We ran PET-OMat-S (machine-learned potential) on half-Heusler CoTiSb (ε_biax = +2.4% in the (111) plane, all other strains zero) and found that its E_strain is 17.60 meV/atom and its half-trace of the in-plane stress tensor (compression negative) is 6.488 GPa.

When AlInNSb (No. 156) (+2% [0001] uniaxial strain) is calculated with PBE (remark: doubtful), the E_strain is 3.033 meV/atom.

When Ga4AlAs5 (Imm2) (-2.25% uniaxial strain along [100], other dimensions held) is calculated with SevenNet-0 (machine-learned potential), the E_strain is 3.875 meV/atom and the axial stress under uniaxial loading (tensile positive) is -2.360 GPa.

When ordered Si0.5Ge0.5 (No. 51) ((100)-plane biaxial strain: -1%) is calculated with LDA, the E_strain is 2.582 meV/atom and the half-trace of the in-plane stress tensor (compression negative) is -2.031 GPa.